At the r2SCAN+rVV10 level, Tl3Sm2TmSe6 (C2/m) shows a hole mass (normal to the ab plane) of 0.17 m_e, a hole mass (along a) of 0.42 m_e and a hole mass (along b) of 0.43 m_e. According to r2SCAN+rVV10, PdSn4P2 (P2/m) has a states at the Fermi level per eV per atom of its element (Pd 4d) of 0.21, a states at the Fermi level per eV per atom of its element (Sn 5s) of 0.090, a states at the Fermi level per eV per atom of its element (Sn 5p) of 0.19 and a states at the Fermi level per eV per atom of its element (P 3p) of 0.13. According to DFT-r2SCAN, Hf4N3 (C2/m) has a mean Bader charge (Hf) of 1.45 e and a mean Bader charge (N) of -1.93 e. According to DFT-r2SCAN, CeLa₂N₃ (#15) has a mean Bader basin volume (La) of 20.0 Å³, a mean Bader basin volume (Ce) of 18.2 Å³ and a mean Bader basin volume (N) of 16.2 Å³. At the r2SCAN+rVV10 level, TlMnScSe3 (Cmcm) shows an electron density of states mass of 6.0 m_e, an effective density of conduction states at 300 K of 3.7e+20 per cm³, a distance to the next conduction band of its spin of 0.00 eV, a hole mass of 1.0 m_e, a hole density of states mass of 2.5 m_e and an effective density of valence states at 300 K of 9.7e+19 per cm³. At the DFT-r2SCAN level, scheelite LuNbO4 (I41/a) shows a mean Bader basin volume (Lu) of 11.3 Å³, a mean Bader basin volume (Nb) of 9.6 Å³ and a mean Bader basin volume (O) of 12.6 Å³. According to DFT-r2SCAN, Na₂TiB₂O₆ (#12) has a mean Bader charge (Na) of 0.90 e, a mean Bader charge (Ti) of 2.42 e, a mean Bader charge (B) of 2.41 e and a mean Bader charge (O) of -1.51 e. According to DFT-r2SCAN, AlPd₂Mg (#123) has a unscreened plasma energy of free electrons of 7.52 eV, a least unscreened plasma energy over polarisations of 7.44 eV, a lowest plasmon of 16.03 eV, a plasmonic quality −ε1/ε2 at 633 nm of 2.5, a sunlight absorbed by an opaque piece of 24 % and a daylight through a 10 nm film of 59 %. At the r2SCAN+rVV10 level, Bi₂Mg₅ (#15) shows an absorption of a small sphere in water (400 to 700 nm) of 11 μm²/μm³ and an absorption of a small sphere in water (700 to 1350 nm) of 3.7 μm²/μm³. At the DFT-r2SCAN level, AlMg₄Ba₂Ge₃ (#115) shows a mean Bader basin volume (Ba) of 28.5 Å³, a mean Bader basin volume (Mg) of 7.9 Å³, a mean Bader basin volume (Al) of 34.3 Å³ and a mean Bader basin volume (Ge) of 42.9 Å³. According to DFT-r2SCAN, Zn₇Ir₃ (#12) has a reflectance (450 nm) of 43 %, a reflectance (550 nm) of 50 %, a reflectance (633 nm) of 55 % and a reflectance (650 nm) of 56 %. At the DFT-r2SCAN level, Ga₆Pd (#63) shows a unscreened plasma energy of free electrons of 5.95 eV, a least unscreened plasma energy over polarisations of 4.89 eV, a lowest plasmon of 14.31 eV, a plasmonic quality −ε1/ε2 at 633 nm of 0.80, a sunlight absorbed by an opaque piece of 23 % and a daylight through a 10 nm film of 12 %. At the DFT-r2SCAN level, Co2Zn (I4/mmm) shows an electrons per atom (filled shells, Co 3d) of 7.9, a band centre from the Fermi level (filled shells, Co 3d) of -2.60 eV, an electrons per atom (filled shells, Zn 3d) of 10 and a band centre from the Fermi level (filled shells, Zn 3d) of -7.68 eV. At the r2SCAN+U level, V₂CrSr₃O₉ (#164) shows a magnetisation of 0.14 T and a spin polarisation at Fermi level of -100 %. At the DFT-r2SCAN level, LiZnP (F-43m) shows a bulk over shear modulus of 1.22, a longitudinal sound speed of 6.29 km/s, a transverse sound speed of 3.94 km/s, a mean sound speed of 4.33 km/s, a Debye temperature of 518 K and a minimum lattice thermal conductivity of 1.3 W/(m K). According to DFT-r2SCAN, Ga₄CaBa (#44) has an absorption of a small sphere in water (400 to 700 nm) of 9.2 μm²/μm³ and an absorption of a small sphere in water (700 to 1350 nm) of 2.9 μm²/μm³. At the r2SCAN+rVV10 level, C₁₀H₈Br₂CdCl₂N₂ (#14) shows a nearest neighbours (H–C) of 1.08 Å, a nearest neighbours (N–C) of 1.34 Å, a nearest neighbours (C–C) of 1.39 Å, a nearest neighbours (C–Br) of 1.89 Å, a nearest neighbours (N–Cd) of 2.36 Å and a nearest neighbours (H–Cl) of 2.63 Å. According to DFT-r2SCAN, MgNi3As2 (C2/m) has a mean Bader basin volume (Mg) of 6.0 Å³, a mean Bader basin volume (Ni) of 12.9 Å³ and a mean Bader basin volume (As) of 19.5 Å³. According to r2SCAN + SOC, ZnK₂PH (#11) has a valence spin splitting of 0.00 meV, a valence spin splitting coefficient α of 0.00 eV Å, a conduction spin splitting of 0.00 meV and a conduction spin splitting coefficient α of 0.00 eV Å. At the r2SCAN+U level, PbYPuO6 (P-31c) shows a formation energy of -2.5 eV per atom. At the DFT-r2SCAN level, ZnRhSc (#63) shows a field gradient Vzz (Sc) of 2.78 ×10²¹ V/m², a field gradient's asymmetry (Sc) of 0.15, a quadrupole coupling size (Sc) of 14.8 MHz, a highest NQR line (Sc) of 3.16 MHz, a field gradient Vzz (Rh) of 6.68 ×10²¹ V/m² and a field gradient's asymmetry (Rh) of 0.60. According to DFT-r2SCAN, CuSbF₇ (#74) has a bulk over shear modulus of 1.66, a longitudinal sound speed of 2.96 km/s, a transverse sound speed of 1.71 km/s, a mean sound speed of 1.90 km/s, a Debye temperature of 226 K and a minimum lattice thermal conductivity of 0.57 W/(m K). According to DFT-r2SCAN, Pt₂BaGe (#59) has an interband ε2 (0.5 eV) of 17, an interband ε2 (0.75 eV) of 17, an interband ε2 (1 eV) of 27, an interband ε2 (1.25 eV) of 21, an interband ε2 (1.5 eV) of 19 and an interband ε2 (2 eV) of 14. According to DFT-r2SCAN, V₂AmEuO₈ (#119) has a site moments (Eu) of 6.11 μB and a site moments (Am) of 5.27 μB. According to DFT-r2SCAN, Gd₂Ba₃O₇ (#139) has an interband ε2 (3 eV) of 0.20 and an interband ε2 (5 eV) of 0.09. According to DFT-r2SCAN, B1 magnesium sulfide has an electron density of states mass of 0.77 m_e, an effective density of conduction states at 300 K of 1.7e+19 per cm³, a distance to the next conduction band of 1.40 eV, a hole mass of 1.0 m_e, a hole density of states mass of 3.6 m_e and an effective density of valence states at 300 K of 1.7e+20 per cm³. At the DFT-r2SCAN level, Zn₃Au₉La₂ (#21) shows an electrons per atom (filled shells, Zn 3d) of 10 and a band centre from the Fermi level (filled shells, Zn 3d) of -7.58 eV. At the DFT-r2SCAN level, Pt3Ga (I4/mcm) shows an interband ε2 (0.5 eV) of 38, an interband ε2 (0.75 eV) of 77, an interband ε2 (1 eV) of 32, an interband ε2 (1.25 eV) of 23, an interband ε2 (1.5 eV) of 25 and an interband ε2 (2 eV) of 36. According to DFT-r2SCAN, TaTi₂ScN₄ (#10) has a reflectance (450 nm) of 41 %, a reflectance (550 nm) of 77 %, a reflectance (633 nm) of 85 % and a reflectance (650 nm) of 87 %. At the DFT-r2SCAN level, Al₈Sr₃Ba (#156) shows a formation energy of -0.2 eV per atom. According to DFT-r2SCAN, Sc2Co5P3 (Cmc21) has a volume of 12 Å³ per atom. According to r2SCAN+rVV10, Ba₂SbBr (#15) has a nearest neighbours (Ba–Sb) of 3.39 Å and a nearest neighbours (Ba–Br) of 3.48 Å.